r²SCAN gives orthorhombic YSrSi<sub>3</sub> in Cmcm an unscreened intraband plasma energy of 3.92 eV, a minimum unscreened ħω_p over polarizations of 2.41 eV, a position of the lowest plasmon resonance of 13.78 eV, a negative of the ratio of the real to the imaginary part of the permittivity at 633 nm of 0.37, a solar energy absorption of an opaque layer of 41 % and a daylight transmittance of a 10 nm film of 36 %.

r2SCAN+U predicts that cubic Co<sub>4</sub>ZnCu<sub>3</sub>O<sub>12</sub> in Im-3 has an unscreened intraband plasma energy of 1.55 eV, a minimum unscreened ħω_p over polarizations of 1.50 eV, a position of the lowest plasmon resonance of 8.05 eV, a solar energy absorption of an opaque layer of 69 %, a daylight transmittance of a 10 nm film of 43 % and a ⟨ε<sub>2</sub>^inter⟩ (800–2500 nm) of 2.0.

r²SCAN gives orthorhombic RhNi<sub>2</sub>Mg<sub>6</sub> in Immm an unscreened intraband plasma energy of 4.00 eV, a minimum unscreened ħω_p over polarizations of 3.37 eV, a position of the lowest plasmon resonance of 11.65 eV, a negative of the ratio of the real to the imaginary part of the permittivity at 633 nm of 0.57, a solar energy absorption of an opaque layer of 34 % and a daylight transmittance of a 10 nm film of 30 %.

r²SCAN gives hexagonal SnCu<sub>2</sub>Ca in P6<sub>3</sub>/mmc an unscreened intraband plasma energy of 5.22 eV, a minimum unscreened ħω_p over polarizations of 3.19 eV, a position of the lowest plasmon resonance of 12.21 eV, a negative of the ratio of the real to the imaginary part of the permittivity at 633 nm of 0.44, a solar energy absorption of an opaque layer of 42 % and a daylight transmittance of a 10 nm film of 41 %.

r²SCAN predicts that Sr2Ni4Sb3As in P-4m2 has an unscreened intraband plasma energy of 3.86 eV, a minimum unscreened ħω_p over polarizations of 2.45 eV, a position of the lowest plasmon resonance of 14.79 eV, a negative of the ratio of the real to the imaginary part of the permittivity at 633 nm of 0.36, a solar energy absorption of an opaque layer of 44 % and a daylight transmittance of a 10 nm film of 50 %.

r²SCAN predicts that orthorhombic NiSc<sub>2</sub>Se in Cmcm has an unscreened intraband plasma energy of 2.85 eV, a minimum unscreened ħω_p over polarizations of 1.41 eV, a position of the lowest plasmon resonance of 16.06 eV, a solar energy absorption of an opaque layer of 54 %, a daylight transmittance of a 10 nm film of 38 % and a hyperbolic window width of 0.00 eV.

r²SCAN gives cubic Co<sub>4</sub>Ca<sub>3</sub>P<sub>4</sub> in I-43m an unscreened intraband plasma energy of 2.28 eV, a position of the lowest plasmon resonance of 17.92 eV, a solar energy absorption of an opaque layer of 49 %, a daylight transmittance of a 10 nm film of 29 % and a ⟨ε<sub>2</sub>^inter⟩ (800–2500 nm) of 26.

r²SCAN gives monoclinic BiGa<sub>2</sub>In<sub>6</sub> in C2/m an unscreened intraband plasma energy of 6.34 eV, a minimum unscreened ħω_p over polarizations of 5.75 eV, a position of the lowest plasmon resonance of 11.41 eV, a negative of the ratio of the real to the imaginary part of the permittivity at 633 nm of 1.3, a solar energy absorption of an opaque layer of 16 % and a daylight transmittance of a 10 nm film of 11 %.

r²SCAN gives cubic AuCuSb in F-43m an unscreened intraband plasma energy of 7.83 eV, a position of the lowest plasmon resonance of 13.21 eV, a solar energy absorption of an opaque layer of 28 %, a daylight transmittance of a 10 nm film of 12 % and a ⟨ε<sub>2</sub>^inter⟩ (800–2500 nm) of 17.

r²SCAN gives cubic Pd<sub>12</sub>Y<sub>4</sub>Si in Im-3m an unscreened intraband plasma energy of 2.46 eV, a position of the lowest plasmon resonance of 10.15 eV, a solar energy absorption of an opaque layer of 45 %, a daylight transmittance of a 10 nm film of 18 % and a ⟨ε<sub>2</sub>^inter⟩ (800–2500 nm) of 31.

r²SCAN predicts that NbMoB3 in Cmcm has an unscreened intraband plasma energy of 5.38 eV, a minimum unscreened ħω_p over polarizations of 3.64 eV, a negative of the ratio of the real to the imaginary part of the permittivity at 633 nm of 0.64, a solar energy absorption of an opaque layer of 33 %, a daylight transmittance of a 10 nm film of 23 % and a ⟨ε<sub>2</sub>^inter⟩ (800–2500 nm) of 59.

r²SCAN gives trigonal La<sub>3</sub>CO<sub>2</sub> in P-3m1 an unscreened intraband plasma energy of 3.61 eV, a minimum unscreened ħω_p over polarizations of 3.01 eV, a position of the lowest plasmon resonance of 10.91 eV, a solar energy absorption of an opaque layer of 64 %, a daylight transmittance of a 10 nm film of 67 % and a hyperbolic window width of 0.00 eV.

r2SCAN+U gives cubic Rh<sub>3</sub>NiSr<sub>4</sub>O<sub>12</sub> in Im-3m an unscreened intraband plasma energy of 2.51 eV, a position of the lowest plasmon resonance of 1.12 eV, an energy width of the transparent range above the plasmon of 0.00 eV, a solar energy absorption of an opaque layer of 62 %, a daylight transmittance of a 10 nm film of 47 % and a ⟨ε<sub>2</sub>^inter⟩ (800–2500 nm) of 14.

r²SCAN gives orthorhombic PtRhSr in Imma an unscreened intraband plasma energy of 4.37 eV, a minimum unscreened ħω_p over polarizations of 4.21 eV, a position of the lowest plasmon resonance of 22.10 eV, a negative of the ratio of the real to the imaginary part of the permittivity at 633 nm of 0.54, a solar energy absorption of an opaque layer of 36 % and a daylight transmittance of a 10 nm film of 27 %.

r²SCAN predicts that monoclinic Au<sub>2</sub>PdLiO<sub>4</sub> in C2/m has an unscreened intraband plasma energy of 3.32 eV, a minimum unscreened ħω_p over polarizations of 1.32 eV, a position of the lowest plasmon resonance of 7.98 eV, a solar energy absorption of an opaque layer of 61 %, a daylight transmittance of a 10 nm film of 41 % and a hyperbolic window width of 0.59 eV.

r²SCAN gives hexagonal Sm<sub>5</sub>Ge<sub>3</sub>C in P6<sub>3</sub>/mcm an unscreened intraband plasma energy of 1.69 eV, a minimum unscreened ħω_p over polarizations of 0.97 eV, a position of the lowest plasmon resonance of 14.46 eV, a solar energy absorption of an opaque layer of 54 %, a daylight transmittance of a 10 nm film of 30 % and a hyperbolic window width of 0.00 eV.